DFT results

Compound & Symmetry & Case & Theory & Remark & Result \\
\hline
c-elemental silicon & - & Ni–Se defect pair (Ni_i–Se_Si), spin magnetic moments of 1 and 0 μB in charge states +1 and 0, respectively & DD-r2SCAN & such values missed their lab check & vertical emission energy for radiative electron capture at charge state +1 0.36 eV; Franck-Condon photoionization energy for electron release from charge 0 0.45 eV; vertical optical emission energy, defect to valence band, charge 0 before capture 0.70 eV; vertical photoionization energy for hole emission from charge state +1 0.79 eV \\
HfZrO4 & Pc & Si on Hf's site next to a vacancy of O, on the O site with 2 Hf + 1 Zr neighbours at a mean 2.11 Å, net spin 1 μB at charge +1 and 0 μB at charge 0, in a metastable form at charge +1 & r2SCAN & it has rearranged away from the named sites; one charge is never the lowest (negative U); such energies were too low in their lab check & vertical emission energy for radiative electron capture at charge state +1 1.05 eV; Franck-Condon photoionization energy for electron release from charge 0 3.77 eV \\